Simulation summary

PBEsol+U+V (U and V by linear response) gives V7(PO4)6 (#2) (element: V) a largest magnetic moment on any atom calculated with PBEsol+U+V of 2.28 Bohr magnetons.
r²SCAN predicts that the (3 3 1) surface plane of zinc polonide (ZnPo) (#216) (remark: may be polar) has a surface formation energy of 0.36 J/m^2.
G0W0 with spin-orbit coupling predicts that rock-salt PbSe (Fm-3m) has a calculated band gap of 0.32 eV. In the lab, it shows a band gap of 0.27 eV (cubic, 300 K).
r²SCAN predicts that MgFeGaO4 (#74) has an equilibrium crystal shape (ECS) elongation of 1.02, a flatness of the Wulff construction of 1.06, a dominant facet family's share of the equilibrium crystal shape (ECS) area of 39 %, an area-averaged γ of the equilibrium crystal shape (ECS) of 1.343 J/m^2, a formation energy of a 5 nm nanoparticle of -2.060 eV per atom and an equilibrium crystal shape (ECS) sphericity Ψ of 0.91.